{"compound": "wurtzite GaN", "space_group": "P63mc", "system": "F on N's site next to a vacancy of Ga, charge +2, spin 3/2, about Cs symmetry, nucleus: Ga with 4 N at 1.93 to 1.94 Å, 1.93 Å from the atom with the most spin, mean of 2 alike, the higher in isotropic coupling's size of 2 such", "method": "PBEsol on HSE06 geometries", "remark": "a state with opposed spins is lower; the ground state is unsure; the isotropic part lacks core polarization", "Fermi contact term for ⁶⁹Ga [MHz]": -31.3, "⁶⁹Ga anisotropic hyperfine parameter b (A∥ = a + 2b) [MHz]": -0.67}